| Compound | Space group | System | Functional | WF [eV] |
|---|---|---|---|---|
| Au₂Pt₆YNaB₂ | P6/mmm, no. 191 | (101̄2) facet | r²SCAN | 4.57 |
| Mn₄SiBi₂ | I4/mcm, no. 140 | (110) facet | r²SCAN | 4.66 |